DFT results

| Formula | Space group | System | Theory | Remark | DOS near E_F (about ±0.2 eV) [states/eV per atom] | Electron spin polarization in an energy window around E_F [%] | Largest single-site spin moment (m_max) [μ_B] | ΔE vs. the undeformed cell [meV per atom] | Shearing stress (τ) [GPa] |
|---|---|---|---|---|---|---|---|---|---|
| L12 CrPd3 | Pm-3m | +2.25% shear strain between [110] and [001] | HSE06 | not the ground state | 0.574 | 41.69 | 3.687 | -24.09 | 2.030 |